| Formula | Space group | Case | Method | Result |
|---|---|---|---|---|
| ordered GeTe₀.₈Se₀.₂ | R3m, rhombohedral | temperature: 300, doping: 20 | r²SCAN | conductivity effective mass at an electron concentration of 10²⁰ cm⁻³ and 300 K 0.22 m_e; n-type Fermi surface complexity factor N_v*K* at 10²⁰ cm⁻³ and 300 K 5.6; n-type PF_max (best axis, 300 K, τ = 10 fs) 16.3 μW/(cm K²); hole conductivity effective mass m*_c (p = 10²⁰ cm⁻³, T = 300 K) 0.46 m_e; p-type N_v*K* at room temperature and a carrier density of 10²⁰ cm⁻³ 1.8; p-type PF_max (best axis, 300 K, τ = 10 fs) 8.7 μW/(cm K²) |
| Bi₂Ni₂ZrMg | I4̄2d, tetragonal | temperature: 300, doping: 20 | r2SCAN with spin-orbit coupling | conductivity effective mass at an electron concentration of 10²⁰ cm⁻³ and 300 K 0.95 m_e; (S²σ)_max for electron doping (CRTA, τ = 10 fs, T = 300 K) 16.4 μW/(cm K²); n-type PF_max (best axis, 300 K, τ = 10 fs) 18.2 μW/(cm K²); hole conductivity effective mass m*_c (p = 10²⁰ cm⁻³, T = 300 K) 0.57 m_e; (S²σ)_max for hole doping (CRTA, τ = 10 fs, T = 300 K) 3.9 μW/(cm K²); p-type PF_max (best axis, 300 K, τ = 10 fs) 4.1 μW/(cm K²) |
| CaTbBiTe | P4/mmm | temperature: 300, doping: 20 | PBEsol with spin-orbit coupling | conductivity effective mass at an electron concentration of 10²⁰ cm⁻³ and 300 K 0.33 m_e; hole conductivity effective mass m*_c (p = 10²⁰ cm⁻³, T = 300 K) 0.37 m_e |